Computed values

hybrid DFT (HSE06) gives interstitial H (charge 0; as H on metal; nearest metals Zn at 1.8 Å, Zn at 1.8 Å, Zn at 2.1 Å, Zn at 2.4 Å and Ga at 3.0 Å) in amorphous In-Ga-Zn oxide (In:Ga:Zn = 1:3:6) (remark: not checked against measurements; a learned potential made the glass; the structure isn't a minimum in HSE06) an energy relative to the mean of the two neighbouring charge states, positive if this form is never stable, counting only the hydride at -1 of 2.41 eV.

hybrid DFT (HSE06) predicts that a zirconium–zirconium defect pair (Zr_Hf–Zr_Hf) in monoclinic HfO2 (charge -1, spin 1/2, about C1 symmetry, nucleus: Zr with 7 O at 2.10 to 2.27 Å, part of the defect, 3.29 Å from the atom with the most spin) (remark: hardly checked against measurements for such a metal; much of the isotropic part may be the PAW potential's error; the isotropic part is numerically unsure by about 3 MHz; the orbital term is left out, and may be large; the isotropic part lacks core polarization) has an A(⁹¹Zr) principal value (smallest in magnitude) of 23.1 MHz, a ⁹¹Zr principal hyperfine coupling constant of intermediate magnitude of 49.2 MHz and a largest-magnitude principal value of the ⁹¹Zr hyperfine tensor of 54.5 MHz.

r2SCAN+rVV10 gives a single N2 molecule on free-standing monolayer hexagonal BN with a four-ring, pyrene-like nanopore of 16 missing atoms, rimmed by 10 atoms each with one H (the relaxed defect's two sides differ, and one is called the upper, in its physisorption well on the upper side) a height of its centre of mass above the sheet's mid-plane of 1.12 Å, a radial distance of the mass center from the surface normal through the defect center of 0.58 Å, an acute angle of the molecular axis to the layer normal of 62 degrees, a Bader charge of the molecule of -0.01 e, a min. r(N_mol···H_sheet) of 2.73 Å and a N-N internuclear distance in the molecule of 1.099 Å.

PBEsol on HSE06 geometries predicts that a germanium–titanium defect pair (Ge_Ga–Ti_Ga) in beta-Ga2O3 (charge +1, spin 1/2, on the Ga site with 4 O at a mean 1.84 Å and the Ga site with 6 O at a mean 2.00 Å, about C1 symmetry, nucleus: Ga with 4 O at 1.83 to 1.87 Å, 3.45 Å from the atom with the most spin) (remark: rough, as it's sensitive to the k-mesh; the isotropic part lacks core polarization) has an A_iso(⁶⁹Ga) of 1.02 MHz and a ⁶⁹Ga anisotropic hyperfine parameter b (A∥ = a + 2b) of 0.49 MHz.

harmonic transition-state theory on r2SCAN+rVV10//rev-vdW-DF2 predicts that the reaction Al(N(CH3)2)(dmap)* → Al(N(CH3)2)* + dmap* on Al-terminated Ni2Al3(10-11) (dmap: 1-dimethylamino-2-propoxide) (remark: the same calculation in rev-vdW-DF2 missed its lab check on barriers) has a log10 k_fwd (s⁻¹) at 200 °C of -8.3, a log10 k_fwd (s⁻¹) at 300 °C of -4.7, a log10 k_fwd (s⁻¹) at 400 °C of -2.1 and a log10 of the reverse rate constant in s⁻¹ at 300 °C, per site at unit coverages of -3.3.

HSE06 on r2SCAN geometries gives substitutional Cl on the S site at a perfect screw dislocation in ZnS (F-43m) (Burgers vector 1/2⟨110⟩, line along ⟨110⟩, core structure: shuffle set, in the middle of a six-membered ring, one defect per 15.2 Å of line) (remark: not checked against measurements) a ground-state charge of the core-segregated defect with EF at the middle of the band gap of 1 e, a lowest-formation-energy charge state in the bulk crystal, EF at midgap of 1 e and a charge transition level ε(+1/-1) at the dislocation core, relative to the bulk VBM of 2.84 eV.

DFT (r2SCAN) predicts that Nb solute atom at the Σ3 (112) symmetric tilt grain boundary about [1-10] in fcc Rh (one solute atom per 0.71 nm²) (remark: only its sign was checked against measurements) has a solute-induced change in the work of separation per solute atom in the Rice-Wang model, solute staying where cleavage leaves it (negative = embrittling) of 0.06 eV and a change in work of separation per unit area (solute left in its as-cleaved position) of 0.01 J/m².

DFT-PBEsol predicts that the band of the antisymmetric C-H stretch of CH3 bonded to C (2 modes per cell) at the reacting site after the step O-H* + Hf(MeCp)2Me(OMe) → O-Hf(MeCp)Me(OMe)* + MeCpH on (101)-oriented alpha-cristobalite SiO2 with 4.9 Q3 Si-OH surface sites per nm² (1.6 nm² cell) (remark: such values missed their lab check in r2SCAN+rVV10; the product may have lower forms) has an intensity-weighted harmonic frequency ΣI_iω_i/ΣI_i of 3025 cm-1.

DFT (r2SCAN) gives an isolated [100] nanowire with a diameter of 0.97 nm, made of PdSi (Pnma) (28 atoms per repeat, as Pd14Si14, 300 K, current along the wire, by projection on atomic spheres) (remark: partly reconstructed from the ideal cut) a G_undercoordinated/G_total (ballistic) of 75.0 %.

RPBE//rev-vdW-DF2 gives the reaction Ru(Me-amd)2(CO)2* → Ru(CH3NC(CH3)NCH2)(Me-amd)(CO)2* + H* on Ru(10-15) precovered with 11.8 H per nm² (1.69 nm² cell, Me-amd: N,N'-dimethylacetamidinate) (remark: any barrier to entering the layer is left out) a transition-state energy referenced to the vapour-phase reactant of 1.02 eV.

r2SCAN+rVV10 predicts that the Co(0001) surface carrying 6.3 adsorbed hydrogen atoms per nm², with no termination before adsorption (0.63 nm² cell) (remark: this method missed its lab check on level shifts) has a WF of 5.01 eV and a modification-induced work function change, ΔΦ of -0.07 eV.

DFT-PBEsol predicts that N interstitial at a prismatic ⟨a⟩ edge dislocation in Zr (P6_3/mmc) (Burgers vector 1/3⟨11-20⟩, line along [0001], glide plane (1-100), one defect per 10.2 Å of line) has a dNN(N) at the dislocation core of 2.20 Å, a Löwdin atomic charge of N at the dislocation core of -0.64 e, a core-centre distance of the minimum-energy site of 4.0 Å and an excess Voronoi cell volume at its preferred segregation site in the solute-free core of 3.5 %.